Cd on Si's site in 4H-SiC in P63mc (4H polytype, hexagonal (h) Si site, charge +1, 3 unpaired electrons, no free-carrier scattering, 1e20 defects/cm³, averaged over directions) was studied in r²SCAN + T-matrix and Boltzmann transport (remark: this method missed its lab check on dopants that give free carriers; the defect's scattering is probably a little low; leaves out scattering by the defect's spin or reorientation), where its lattice thermal conductivity at 300 K (with only the defect's force-constant change) equals 227 W/(m K).
Y on In's site in bixbyite In2O3 in Ia-3 (C2-symmetric In site, charge +2, no free-carrier scattering, 1e20 defects/cm³) was studied in r²SCAN + T-matrix and Boltzmann transport (remark: this method missed its lab check on dopants that give free carriers; the defect's scattering is probably a little low), where its lattice thermal conductivity at 300 K (with only the defect's force-constant change) equals 11.0 W/(m K).
Within r²SCAN + T-matrix and Boltzmann transport, Br on O's site in ZnInGaO4 in R3m (ordered model, (1 Ga + 3 Zn)-coordinated O site, charge +1, no free-carrier scattering, 1e20 defects/cm³, averaged over directions) (remark: this method missed its lab check on dopants that give free carriers; the defect's scattering is probably a little low; the real, disordered material conducts heat much less well) is found to have a lattice thermal conductivity at 300 K (free paths limited by boundaries to 20 nm) of 4.83 W/(m K), a lattice thermal conductivity at 300 K (free paths limited by boundaries to 100 nm) of 7.80 W/(m K) and a lattice thermal conductivity at 300 K (free paths limited by boundaries to 1000 nm) of 12.6 W/(m K).
Within PBEsol (partly with r²SCAN force constants) + T-matrix and Boltzmann transport, a substitutional Se impurity at the O site (Se(O)) in monoclinic HfO₂ in P2₁/c (threefold-coordinated O site, neutral charge state, Se relaxed off-site, defect concentration 1 × 10²⁰ cm⁻³, directionally averaged) (remark: the same calculation in r2SCAN missed its lab check; the host's anharmonic force constants fit less well than usual) is found to have a lattice thermal conductivity at 300 K (free paths limited by boundaries to 20 nm) of 4.52 W/(m K), a lattice thermal conductivity at 300 K (free paths limited by boundaries to 100 nm) of 6.75 W/(m K) and a lattice thermal conductivity at 300 K (free paths limited by boundaries to 1000 nm) of 9.32 W/(m K).